DFT results

formula & case & functional & remark & kinetic energy of the HfCl4 along the normal (at 287.03 fs) [eV] \\
\hline
amorphous HfO$_2$ slab, bare before O was replaced by 2 Cl at 2.5 per nm² & recoil ejection of HfCl4 from the surface, 12.88 eV recoil along the outward surface normal applied to HfCl$_4$ as a unit, bridging ligands included, 2 Hf-O and 4 Cl-Hf surface bonds, Hf 2.38 Å beneath the topmost atom, 1.19 nm² supercell, T = 0 K, single MD trajectory & r2SCAN molecular dynamics & may be off, as the trajectory didn't conserve energy well; a learned potential made the glass & 0.76 \\